DFT results

V_N+H near the h-BN/1L-MoS₂ interface, 1.8 Å into the h-BN from interface 1; HSE06+D3(BJ) (remark: one site in one model; includes a wider rearrangement of the stack; its depth differs with its charge; this method missed its lab check); (+2/0) charge transition level above the VBM of monolayer MoS₂ 0.89 eV
polar orthorhombic HfO₂ [Pca2₁, no. 29], defect pair of a N dopant on an O site and a Ta dopant on a Hf site, most favourable atomic arrangement for each defect charge; DD-r²SCAN (remark: the supercell may bias an open shell's anisotropy; not checked against measurements); lowest principal value of the defect elastic dipole, q = -1, Fermi energy at the valence-band maximum (expansion positive) -1.3 eV; intermediate principal value of the elastic dipole tensor (positive = expansive) for charge state -1, Fermi level at the VBM 4.2 eV; highest elastic dipole principal value for the defect with charge -1, Fermi level at the top of the valence band (expansion positive) 5.8 eV
CH₃OH(a) → CH₃(a) + OH(a) on Mo(110) precovered with 12.5 × 10¹⁴ CO/cm², supercell area of 1.12 nm²; optB88-vdW//rev-vdW-DF2 (remark: the same calculation in rev-vdW-DF2 missed its lab check on clean surfaces' barriers); transition-state energy relative to the adsorbed reactant 1.28 eV; activation energy of the reverse reaction from the separately adsorbed products 1.67 eV; transition-state level on the energy profile, with the gas-phase reactant as zero 0.87 eV; transition-state destabilization relative to the clean surface, both energies referenced to the gas (positive = less stable) 0.72 eV
Si vacancy defect near the (001) Si/Si₃N₄ interface, in Si, 3.8 Å from interface 1, site coordinated by 4 Si, E_F at the Si VBM, chemical potential referenced to Si; HSE06 (remark: one site in one model; the defect moves or rebonds away from this site; includes a wider rearrangement of the stack; the carrier is trapped on other atoms nearby; not converged with the cell's size; not checked against measurements); ΔE_f, charge state 0 2.99 eV
zinc blende GaAs, vanadium dopant on a Ga site, charge -1, spin 3/2, about C3v symmetry, nucleus: V with 4 As at 2.50 to 2.51 Å, part of the defect and with the most spin; r²SCAN on HSE06 geometries (remark: transition-metal guests' couplings missed their lab check; the orbital term is left out, and may be large); ⁵¹V isotropic HFCC 3.96 MHz; vanadium-51 axial hyperfine parameter b (with A∥ = a + 2b) 9.35 MHz
α-quartz SiO2(10-10) with 7.6 vicinal silanols per nm², etch step (*O)3Si(OH) + HF(g) + HF(g) → (*O)2SiF(OH) + *OH + HF(g) (HF breaking the Si-O back bond, with a second HF as the proton's relay), 1.31 nm² cell; r²SCAN+rVV10; length of the newly formed Si–F bond in the product 1.61 Å; length of the newly formed O–H bond in the product 0.96 Å
Ru [P63/mmc], randomly placed Mg atoms on Ru sites, 3.1 per 100 lattice sites; PBEsol; Fermi-level DOS per atom 0.82 states/(eV atom)
Mg at the Σ19 (331)[1-10] symmetric tilt grain boundary in fcc Cu, substituting for Cu, 3.59 solute atoms per nm²; r2SCAN; minimum Mg-Mg internuclear distance 2.53 Å; smallest distance between an magnesium atom and any copper atom 2.72 Å; net Bader charge of the Mg solute atom 1.53 e; grain boundary expansion relative to the clean boundary, measured along the boundary normal 0.14 Å
bilayer of GaSe-type GaInSe2 (Se-In-Ga-Se from the bottom) on ZrSe2 in AbC BccB stacking, atomic planes listed from the bottom, A/B/C for anions, layers strained to share one in-plane unit cell; optB86b-vdW (remark: not checked against measurements; sensitive to the choice of valence shells); energy relative to AbC AbbA stacking 16.70 meV per unit cell; interlayer spacing d (between the facing atomic planes) 3.129 Å
hexagonal La2O3 [P-3m1], N on O's site next to N on O's site, charge +3, at a 4-fold site of O, C2h symmetry, local vibrational mode: the only one, mainly a stretch of N-N; HSE06 at r²SCAN's lattice (remark: its lab check passed, but had no case like this); harmonic frequency 1982 cm-1
rhombohedral LaAlO3 [R-3c], Li on La's site; DD-RSH-CAM (remark: r2SCAN misplaces the host's 4f levels; a charge may not be stable; the host's gap may be too wide); transition level ε(0/−1) measured from the VBM 1.43 eV; transition level ε(0/−1) measured down from the CBM 4.99 eV; transition level ε(−1/−2) measured from the VBM 1.58 eV; transition level ε(−1/−2) measured down from the CBM 4.83 eV
reaction Ni(acac)2* → Ni(acac)* + acac* on Ni/Si-terminated NiSi(111) precovered with 3.9 I per nm², 1.54 nm² cell, acac: acetylacetonate; harmonic transition-state theory on optB88-vdW//rev-vdW-DF2 (remark: the same calculation in rev-vdW-DF2 missed its lab check on clean surfaces' barriers; no saddle, and the path may rise further; may be too fast, as any rise to the separated fragments isn't counted; DFT didn't follow the whole path); log10 k_fwd (s⁻¹) at 200 °C 10.4; log10 k_fwd (s⁻¹) at 300 °C 10.8; log10 k_fwd (s⁻¹) at 400 °C 11.2; log10 of the reactive sticking coefficient at 300 °C, neglecting site blocking by the layer 0.0